DFT results

the reaction AlH(CH3)2* → Al(CH3)2* + H* on Al/Sc-terminated Al3Sc(111) precovered with 4.3 N(CH3)2 per nm², 1.16 nm² cell | RPBE//rev-vdW-DF2 | intrinsic activation energy of the surface step, from the adsorbed reactant 0.41 eV | reverse barrier referenced to the products adsorbed separately 0.34 eV
adsorbed Al(CH₃)₂Cl → adsorbed Al(CH₃)₂ + adsorbed Cl on θ-CuAl₂(101) with Al/Cu termination | RPBE//rev-vdW-DF2 | intrinsic activation energy of the surface step, from the adsorbed reactant 0.06 eV | apparent activation energy relative to the gas-phase reactant -0.42 eV
H abstraction from CH₃CH₂OH* forming CH₃CHOH* and H* on Ir(111) functionalized with 3.1 acac per nm², 1.61 nm² cell, acac: acetylacetonate | optB88-vdW//rev-vdW-DF2 (remark: the same calculation in rev-vdW-DF2 missed its lab check on clean surfaces' barriers; the layer has a lower arrangement that the search missed; the search may have missed a lower arrangement of the layer) | intrinsic activation energy of the surface step, from the adsorbed reactant 1.00 eV | apparent activation energy relative to the gas-phase reactant 0.52 eV
reaction SiH3CH3* → CH3* + SiH3* on Si-terminated IrSi(011) (axes b < a < c) precovered with 7.6 Si per nm², 1.57 nm² cell | RPBE//rev-vdW-DF2 (remark: the surface itself rearranges; the reactant is unbound in this method, so this means little) | intrinsic activation energy of the surface step, from the adsorbed reactant 1.64 eV
the reaction Si2Cl6* → SiCl2SiCl3* + Cl* on Si-terminated CoSi2(111) precovered with 1.8 PF3 per nm², 1.12 nm² cell | optB88-vdW//rev-vdW-DF2 (remark: the same calculation in rev-vdW-DF2 missed its lab check on clean surfaces' barriers) | intrinsic activation energy of the surface step, from the adsorbed reactant 1.17 eV | apparent activation energy relative to the gas-phase reactant 0.34 eV | transition-state energy relative to that on the clean surface, both referenced to the gas phase 0.05 eV
SiH₃Cl* scission to SiH₃* + Cl* over Ni-terminated δ-phase Ni₂Si (100) (lattice axes b < a < c) carrying 2.9 preadsorbed CH₂CHCH₂ per nm², 1.05 nm² cell | optB88-vdW//rev-vdW-DF2 (remark: the same calculation in rev-vdW-DF2 missed its lab check on clean surfaces' barriers; the layer rearranges into a higher form than its reference, and a lower one may exist; the barrier may be too high, as the path starts above the reactants' lowest state; the barrier may be too low, as DFT didn't follow the whole path) | intrinsic activation energy of the surface step, from the adsorbed reactant 0.92 eV | reverse barrier referenced to the products adsorbed separately 1.16 eV
the reaction Si2Cl6* → 2 SiCl3* on Si-terminated C54-TiSi2(111) precovered with 3.7 N(CH3)2 per nm², 1.36 nm² cell | RPBE//rev-vdW-DF2 (remark: only an estimate, as no saddle converged; the reactant is unbound in this method, so this means little) | intrinsic activation energy of the surface step, from the adsorbed reactant 2.36 eV
MoO₂(acac)2* → MoO(acac)2* + O* on the Mo(110) surface carrying 11.4 adsorbed Si per nm², 1.75 nm² cell, acac: acetylacetonate | rev-vdW-DF2 (remark: this method missed its lab check on clean surfaces' barriers; the surface itself rearranges; only an estimate, as no saddle converged) | intrinsic activation energy of the surface step, from the adsorbed reactant 1.29 eV | apparent activation energy relative to the gas-phase reactant -1.85 eV
reaction chd* → cyclo[CH2CHCHCHCHCH]* + H* on Ru(0001) precovered with 1.3 PhEt per nm², 1.59 nm² cell, PhEt: ethylbenzene, chd: 1,3-cyclohexadiene | RPBE//rev-vdW-DF2 (remark: the top lies below the separated reactants or products) | intrinsic activation energy of the surface step, from the adsorbed reactant -0.21 eV
H transfer from adsorbed C₂H₅ to the Mo/Si-terminated tetragonal MoSi₂(110) surface to give C₂H₄* and H* | rev-vdW-DF2 (remark: this method missed its lab check) | intrinsic activation energy of the surface step, from the adsorbed reactant 0.56 eV
elementary step SiCl₂OCH₃* → SiClOCH₃* + Cl* on the Si-terminated ZrSi₂(021) surface, axes c < a < b | RPBE//rev-vdW-DF2 | intrinsic activation energy of the surface step, from the adsorbed reactant 1.02 eV
surface reaction CH₃C_ads → CH₃_ads + C_ads over Rh(100) | rev-vdW-DF2 (remark: this method missed its lab check) | intrinsic activation energy of the surface step, from the adsorbed reactant 1.16 eV
splitting of surface-bound CH₂CCHCCH₂ into surface-bound CH₂CCHCCH and one hydrogen adatom on the nickel/silicon-terminated (010) face of NiSi (b the shortest axis, c the longest) | rev-vdW-DF2 (remark: this method missed its lab check; the barrier may be too low, as DFT didn't follow the whole path) | intrinsic activation energy of the surface step, from the adsorbed reactant 1.28 eV
ring opening of adsorbed cyclo[CCCHCHCHCH] to CCHCHCHCHC* on Pt(111) | r²SCAN+rVV10//rev-vdW-DF2 (remark: the same calculation in rev-vdW-DF2 missed its lab check) | intrinsic activation energy of the surface step, from the adsorbed reactant 1.31 eV
adsorbed AlH(CH₃)₂ → adsorbed Al(CH₃)₂ + adsorbed H on Al/Ni-terminated NiAl(110) bearing 1.2 iPr-dad ligands per nm², 1.64 nm² cell, iPr-dad: 1,4-diisopropyl-1,4-diazabutadiene | optB88-vdW//rev-vdW-DF2 (remark: the same calculation in rev-vdW-DF2 missed its lab check on clean surfaces' barriers) | intrinsic activation energy of the surface step, from the adsorbed reactant 0.10 eV | reverse barrier referenced to the products adsorbed separately 0.17 eV | apparent activation energy relative to the gas-phase reactant -1.78 eV
Al(N,N'-diisopropylacetamidinate)(CH₃)₂* → Al(CH₃)₂* + N,N'-diisopropylacetamidinate* on Al-terminated Ni₂Al₃(101̄1), iPr-amd: N,N'-diisopropylacetamidinate | rev-vdW-DF2 (remark: this method missed its lab check; the saddle has no imaginary mode on a rigid slab; the barrier may be far too high, as the path may not begin at the reactant's lowest pose; the saddle is mainly another motion than the bond's breaking) | intrinsic activation energy of the surface step, from the adsorbed reactant 0.55 eV | apparent activation energy relative to the gas-phase reactant -1.18 eV